Calculated properties

According to rev-vdW-DF2//r2SCAN+rVV10, the reaction C5H13O2Si* + H2 → C5H14O2Si + H* at a full inhibitor layer of trimethoxy(propyl)silane (bound by Si(nPr)(OMe)3 → SiC5H13O2* + CH2O* + ½ H2; 2.0 per nm²) on bare Mo(110) (1.54 nm² cell) (remark: r2SCAN+rVV10 missed its lab check on layers' densities and losses; a lower path may exist; an unconfirmed saddle; the saddle may be that of another motion) has an activation energy from the adsorbed state of 0.98 eV and an apparent barrier (transition state vs. separated reactants) of 0.93 eV.
According to rev-vdW-DF2//r2SCAN+rVV10, the reaction Ru(dmbd)(CO)3 → C9H9O3Ru* + H* (by C-H scission; Ru(dmbd)(CO)3 = tricarbonyl(2,3-dimethylbutadiene)ruthenium) on bare NiSi(010) surface, indexed in Pnma with b as the shortest axis (1.13 nm² cell) (remark: r2SCAN+rVV10 missed its lab check on barriers; a lower path may exist; a lower, reacted state exists; includes a rearrangement of the surface; the slab has a lower form) has an activation energy from the adsorbed state of 1.31 eV.
At the ωB97M-V//r2SCAN+rVV10 level, the reaction O-[C4H12NSi]* + MoO2(acac)2 → O-MoO(acac)2(O[C4H12NSi])* (MoO2(acac)2 = bis(acetylacetonato)dioxomolybdenum) at a full inhibitor layer of bis(dimethylamino)dimethylsilane (bound by SiMe2(NMe2)2 + H* → SiC4H12N* + C2H7N; 1.8 per nm²) on amorphous Al2O3 with 7.2 OH per nm² (1.11 nm² cell) (remark: not checked against measurements; crowded by its periodic images; one patch of a glass that a learned potential made; the slab has a lower form) shows an activation energy from the adsorbed state of 2.83 eV.
At the optB88-vdW//r2SCAN+rVV10 level, the reaction Ru(PhEt)(Et-chd) → Ru(PhEt)* + Et-chd (with further changes of bonds; Ru(PhEt)(Et-chd) = (1-ethyl-1,4-cyclohexadiene)(ethylbenzene)ruthenium) on (101) face of α-cristobalite (SiO2) bearing 4.9 silicon–hydrogen bonds per square nanometer (1.63 nm² cell) (remark: r2SCAN+rVV10 missed its lab check on barriers; a lower path may exist; from a constrained structure, not a true saddle) shows an activation energy from the adsorbed state of 1.55 eV and an apparent barrier (transition state vs. separated reactants) of 0.64 eV.
At the r2SCAN+rVV10 level, the reaction BuSH → SBu* + H* (by S-H scission, with the H going to the surface's N; BuSH = butanethiol) on uncovered cubic TaN(100) in a distorted form (1.54 nm² cell) (remark: this method missed its lab check on barriers; a structure isn't fully relaxed; the ideal slab's distortion is peculiar to this cell) shows an activation energy from the adsorbed state of 0.33 eV and an apparent barrier (transition state vs. separated reactants) of -1.04 eV.
According to rev-vdW-DF2//r2SCAN+rVV10, the reaction Mo(CO)6 → Mo(CO)5* + CO* at a full inhibitor layer of pivalic acid (bound by tBuCOOH → C5H9O2* + ½ H2; 3.9 per nm²), less one molecule per cell, on clean TiN(100) (1.78 nm² cell) (remark: not checked against measurements; its electronic state is in doubt) has an activation energy from the adsorbed state of 3.05 eV and a reaction energy from the separated reactants to the adsorbed products of 0.38 eV.
At the rev-vdW-DF2//r2SCAN+rVV10 level, the reaction O-H* + HfCp(NMe2)3 → O-Hf(NMe2)3* + CpH (HfCp(NMe2)3 = (cyclopentadienyl)tris(dimethylamido)hafnium) on silicon (100)-(2×1) surface in which every dimer carries one OH group and one hydrogen atom (OH always on the same side of the row) (1.18 nm² cell) (remark: r2SCAN+rVV10 missed its lab check on barriers; a higher saddle may lie on the way; a lower path may exist) shows an activation energy from the adsorbed state of 0.96 eV and an apparent barrier (transition state vs. separated reactants) of 0.08 eV.
According to HSE06-D3(BJ)//r2SCAN+rVV10, the reaction Ru(dmpd)* + H2 → RuH(dmpd)* + H* (with that H on an atom that held the fragment) on amorphous Si3N4 with 4.3 NH2 and 4.3 NH per nm², carrying the product of N-H* + Ru(dmpd)2 → N-Ru(dmpd)* + Hdmpd (1.16 nm² cell) (remark: not checked against measurements; its edge-sharing tetrahedra may be unusually reactive; one patch of a glass that a learned potential made; the precursor's own reaction is doubtful; the slab has a lower form) has an activation energy from the adsorbed state of 0.48 eV, an apparent barrier (transition state vs. separated reactants) of 0.27 eV and a reaction energy from the separated reactants to the adsorbed products of -0.47 eV.
According to optB88-vdW//r2SCAN+rVV10, the reaction [C5H14NSi]* + Hf(NMe2)4 → NMe2* + [C5H14NSi]Hf(NMe2)3* (Hf(NMe2)4 = tetrakis(dimethylamido)hafnium) at a full inhibitor layer of (dimethylamino)trimethylsilane (bound by SiMe3(NMe2) → SiC5H14N* + ½ H2; 2.2 per nm²) on clean (10-10) facet of Ru (0.92 nm² cell) (remark: not checked against measurements; a structure isn't fully relaxed; crowded by its periodic images; from a constrained structure, not a true saddle; its electronic state is in doubt; r2SCAN+rVV10's magnetism here may be an artefact) has an activation energy from the adsorbed state of 3.46 eV.
According to optB88-vdW//r2SCAN+rVV10, the reaction Mo(cht)(CO)2* + H2 → Mo(cht)(CO)2(H2) (which leaves the surface) on amorphous HfO2 with 6.7 OH per nm², carrying the product of Mo(cht)(CO)3 → Mo(cht)(CO)2* + CO (1.19 nm² cell) (remark: not checked against measurements; a higher saddle may lie on the way; one patch of a glass that a learned potential made; the precursor's own reaction is doubtful; the reference surface relaxed to a lower form; the surface rearranged as it relaxed) has an activation energy from the adsorbed state of 0.76 eV and an apparent barrier (transition state vs. separated reactants) of 0.63 eV.
At the rev-vdW-DF2//r2SCAN+rVV10 level, the reaction Cl* + PH2(tBu) → H* + PH(tBu)Cl (PH2(tBu) = (tert-butyl)phosphine) on Si0.5Ge0.5(100)-(2×1), with one Cl on each dimer atom (1.22 nm² cell) (remark: r2SCAN+rVV10 missed its lab check on barriers; a lower path may exist; a lower, reacted state exists; one random arrangement of the alloy) shows an activation energy from the adsorbed state of 1.96 eV.
According to r2SCAN+rVV10, the reaction Ru(acac)3 → RuC15H21O6* (in which its C bonds to the surface's O; Ru(acac)3 = tris(acetylacetonato)ruthenium) on hydroxylated m-ZrO2(-111) with 4.5 bridging OH/nm² (1.33 nm² cell) (remark: this method missed its lab check on barriers; a lower, reacted state exists; crowded by its periodic images) has an activation energy from the adsorbed state of 0.55 eV.
At the RPBE//r2SCAN+rVV10 level, the reaction Rh(acac)3 → C15H20O6Rh* + H* (by C-H scission; Rh(acac)3 = tris(acetylacetonato)rhodium) on clean (111) facet of Cu (1.48 nm² cell) (remark: r2SCAN+rVV10 missed its lab check on barriers; a lower, reacted state exists) shows an activation energy from the adsorbed state of 1.52 eV.
At the r2SCAN+rVV10 level, the reaction [C4H9S]* + Mo(cht)(CO)3 → [C4H9S]Mo(cht)(CO)2* + CO (Mo(cht)(CO)3 = tricarbonyl(cycloheptatriene)molybdenum) at a full inhibitor layer of butanethiol (bound by BuSH → C4H9S* + ½ H2; 6.1 per nm²) on clean (110) facet of W (1.48 nm² cell) (remark: not checked against measurements; from a constrained structure, not a true saddle; its electronic state is in doubt) shows an activation energy from the adsorbed state of 7.93 eV.
According to HSE06-D3(BJ)//r2SCAN+rVV10, the reaction C4H10O3P* + H* → BuPO3H2 at a full inhibitor layer of butylphosphonic acid (bound by BuPO3H2 + OH* → PC4H10O3* + H2O; 1.4 per nm²) on amorphous WO3 with 4.1 OH per nm² (a model of tungsten's native oxide) (1.46 nm² cell) (remark: r2SCAN+rVV10 missed its lab check on layers' densities and losses; one patch of a glass that a learned potential made; the reference surface relaxed to a lower form) has an activation energy barrier of 0.20 eV, a reaction energy ΔE, products in the adsorbed state of 0.17 eV, a ΔE_rxn to the separated products of 2.63 eV and an E_des of the gaseous product of 2.46 eV.
According to r2SCAN+rVV10, the reaction HfCpCl3 → Hf(C5H5)Cl2* + Cl* (HfCpCl3 = trichloro(cyclopentadienyl)hafnium) on disordered RuO2 layer on Ru(0001), with 3.8 OH per nm² (a model of ruthenium's native oxide) (1.57 nm² cell) (remark: this method missed its lab check on barriers; a structure isn't fully relaxed; an unconfirmed saddle; includes a change of the surface's moments; one patch of a glass that a learned potential made) has an activation energy from the adsorbed state of 0.56 eV.